compound  symmetry  case  functional  result  observed
CuTiTaO5  P21  -  r2SCAN meta-GGA  ρ_calc 5.56 g cm⁻³; cohesive energy 6.46 eV per atom  -
orthorhombic SnSb2Se3S  Pnma  -  r2SCAN+rVV10  ΔEf -0.30 eV per atom  -
monoclinic strontium iron oxide SrFe2O5  C2/m  -  r2SCAN+U  ρ_calc 4.96 g cm⁻³; formation energy ΔEcp relative to the most competing phases 105 meV/atom; density of states at the Fermi level 0.06 per eV per atom  -
monoclinic WZrO2N2  P21  (11-1) surface plane  r2SCAN meta-GGA  specific surface energy 1.16 J/m^2  -
W2B  I4/mcm  -  DFT (PBEsol)  net magnetic moment μ 0.00 Bohr magnetons per atom  -
orthorhombic hafnium titanium chromium germanide HfTi2Cr3Ge3  Pnma  -  r2SCAN meta-GGA  ρ_calc 7.60 g cm⁻³; formation energy ΔEcp relative to the most competing phases 26 meV/atom; cohesive energy 4.66 eV per atom; density of states at the Fermi level 0.47 per eV per atom  -
hexagonal holmium cobalt iron chloride HoCoFeCl7  P63mc  -  r2SCAN+U+rVV10  ΔEf -1.52 eV per atom  -
monoclinic tungsten carbide W3C2  Pm  -  r2SCAN meta-GGA  mean atomic volume 11.6 Å³/atom  -
cubic sodium calcium antimonide NaCaSb  F-43m  -  the relaxation of a second structure type (r2SCAN)  DFT band gap in the ZrBeSi-type structure 0.42 eV  -
Ba3SiSe5  P63mc  (10-10) surface  r2SCAN meta-GGA  specific surface energy 0.50 J/m^2  -
hexagonal In2FeSiSe6  P63/mcm  -  r2SCAN+rVV10  calculated direct band gap 0.49 eV  -
GdZrO4  P-1  -  r2SCAN meta-GGA  ρ_calc 6.58 g cm⁻³; formation energy ΔEcp relative to the most competing phases 87 meV/atom; cohesive energy 6.88 eV per atom  -
CaMn3O4  P21212  -  r2SCAN meta-GGA  net magnetic moment μ 0.00 Bohr magnetons per atom  -
triclinic strontium titanium oxide SrTiO  P-1  -  r2SCAN meta-GGA  largest atomic magnetic moment 0.54 Bohr magnetons; magnetisation μ0M 0.00 T; abs(P(EF)) 0.00 %  -
tetragonal manganese chromium tantalum nitride MnCrTa2N2  P4mm  -  DFT (PBEsol)  net magnetic moment μ 0.00 Bohr magnetons per atom  -
ferroelectric orthorhombic ZrO2  -  -  r2SCAN meta-GGA  modulus of elasticity in shear 107 GPa; elastic modulus (E) 273 GPa  ZrO2 (phase not stated): shear modulus = 95 GPa (ceramic, 298 K, dense, CaO-stabilised), Young's modulus = 205 GPa (structural ceramic)
tetragonal NiMn4SiB2  I4/mcm  -  r2SCAN meta-GGA  modulus of elasticity in shear 110 GPa; elastic modulus (E) 267 GPa  -
rhombohedral zirconium niobium oxide ZrNb2O5  R-3  -  r2SCAN meta-GGA  ΔEf -2.98 eV per atom  -
MgNi4S5  P-6m2  -  r2SCAN+rVV10  ΔEf -0.73 eV per atom  -
trigonal lithium manganese rhodium oxide Li2MnRh2O5  P3m1  -  r2SCAN+U, by a search for non-collinear orders  net magnetisation with non-collinear spins allowed 0.00 μB per formula unit  -
cubic PdSn intermetallic  P213  spin-restricted  r2SCAN meta-GGA  ΔEf -0.36 eV per atom  -
Mo2Rh15Pd  P-6m2  -  r2SCAN meta-GGA  ρ_calc 12.19 g cm⁻³; cohesive energy 5.48 eV per atom; density of states at the Fermi level 1.235 per eV per atom  -
VMn4H5  I4/m  (001) surface  r2SCAN meta-GGA  specific surface energy 1.29 J/m^2  -
trigonal chromium indium arsenide Cr2InAs3  P3m1  -  r2SCAN+rVV10  calculated bandgap 0.00 eV  -